Computed values

With r2SCAN, we obtain for the F-decorated N vacancy close to the interface of Si3N4 on Si(001) (3.7 Å deep in a-Si3N4, measured from interface 1) (remark: one site in one model; shallow levels aren't counted) a stable charge across the gap of Si of 0.00 e.
Calculations on an O vacancy with added H and F near the interface of HfO2/SiO2 on Si(001) (0.1 Å into amorphous SiO2 from interface 1, the upper Si(001) face against SiO2) with HSE06 (remark: one site in one model; shallow levels aren't counted) yield a stable charge across the gap of Si of 0.00 e.
With HSE06, we obtain for an O vacancy with added H and OH near the interface of SiO2 on Si(001) (model 3) (distance from interface 1 into the Si: 0.3 Å) (remark: one site in one model; shallow levels aren't counted; a lower structure may be missing) a stable charge across the gap of Si of 0.00 e.
With HSE06, we obtain for an O-vacancy–2F complex near the interface of a Si4O5N2 overlayer on Si(001) (distance from interface 2 into the Si: 0.6 Å) (remark: one site in one model; shallow levels aren't counted) a stable charge across the gap of Si of 0.00 e.
With r2SCAN, we obtain for B-for-Si substitution near the HfO2/Si(001) interface (in the silicon, 3.1 Å away from interface 1 with HfO2, top (001) face) (remark: one site in one model; shallow levels aren't counted) a stable charge across the gap of Si of -1 e.